[r2SCAN] SnMgCa (Pnma): D_calc = 3.76 g/cm^3, cohesive energy E_c = 3.00 eV/atom, D(E_F) = 0.04 per eV per atom
[PBE] La5Cu2O10 (I4/mmm): volume per atom = 14.9 A^3/atom
[r2SCAN] V3AlMgN5 (P3m1): D_calc = 5.28 g/cm^3, energy above the convex hull of competing phases = 83 meV atom⁻¹, cohesive energy E_c = 5.59 eV/atom, D(E_F) = 0.34 per eV per atom
[r2SCAN+U] FeBaBO4 (P31c): formation enthalpy = -2.53 eV/atom
[r2SCAN] Ga2MnCaSi (P4/nmm): D_calc = 4.63 g/cm^3, cohesive energy E_c = 3.58 eV/atom, D(E_F) = 0.269 per eV per atom
[r2SCAN] LaPbTlSe6 (I422): volume per atom = 28.5 A^3/atom
[r2SCAN+U] V2O3F (Amm2): formation enthalpy = -2.67 eV/atom
[r2SCAN+rVV10] VOF (Ama2): volume per atom = 10.8 A^3/atom
[r2SCAN] V2(BO3)(CO3) (P2/c): D_calc = 3.95 g/cm^3, cohesive energy E_c = 6.26 eV/atom, D(E_F) = 0.12 per eV per atom
[HSEsol] NaAl4As3Te2 (Amm2): formation enthalpy = -0.66 eV/atom
[r2SCAN] CuSb2As2I (P-1): D_calc = 5.39 g/cm^3, energy above the convex hull of competing phases = 29 meV atom⁻¹, cohesive energy E_c = 2.72 eV/atom
[r2SCAN] Fe3Ta (P4/mmm): maximum local magnetic moment = 2.28 μB, magnetic polarization J = 1.13 T, spin polarization ratio at the Fermi energy (absolute value) = 81 %, min(E_non-FM) − E_FM = 29.9 meV per magnetic atom
[r2SCAN+U+rVV10] CrAlF6 (Fm-3m): formation enthalpy = -3.42 eV/atom
[Boltzmann equation in PET-MAD, on a structure that the potential relaxed and DFT didn't] CrVO4-type InPO4 (Cmcm), temperature: 300: isotropic average of the lattice thermal conductivity κ_l at 300 K from MLP-based BTE calculations = 8.16 W/m-K, lattice contribution to the thermal conductivity at 300 K, maximum over all directions (Boltzmann transport, machine-learnt potential) = 10.74 W/m-K, lowest directional lattice thermal conductivity at 300 K from the Boltzmann transport equation with a machine-learning interatomic potential = 6.39 W/m-K, highest-to-lowest directional ratio of lattice thermal conductivity κ_l at 300 K obtained by solving the BTE with a machine learning potential (MLP) = 1.68, average isotopically pure lattice thermal conductivity at 300 K (BTE, machine-learning potential) = 8.17 W/m-K, phonon ⟨Γ/ω⟩ at 300 K (MLIP, BTE) = 1.9 %
[r2SCAN] Rh6ZrSi4 (P-6m2): magnetization M = 0.00 μB/atom
[r2SCAN] ScLuGd2S6 (P21/c) (remark: the magnetic order is undecided): magnetization M = 0.00 μB/atom